Simulation summary

| crystal | space group | functional | shear modulus of elasticity [GPa] | tensile modulus [GPa] |
|---|---|---|---|---|
| Cu₂NiO₄Sn | P2/m | r2SCAN | 50 | 134 |